Compound	Symmetry	Functional	Remark	Result
Zn4NiMnGa2	P4/mmm	HSE	not the ground state	calculated band gap 0.0 eV
Pr₂CuN₃	Immm	GGA-PBEsol	-	cell volume per atom 13 Å^3/atom